According to r2SCAN+rVV10, W3TeSe5 [C2/m] has a formation energy from the elements of -0.52 eV per atom.
At the r2SCAN level, Au5Na [#191] shows a formation energy from the elements of -0.21 eV per atom.
At the HSE06 level, K3Se2 [P-6] shows a formation energy from the elements of -1.11 eV per atom.
At the r2SCAN+rVV10 level, Na3SbTe4 [#215] shows a formation energy from the elements of -0.52 eV per atom.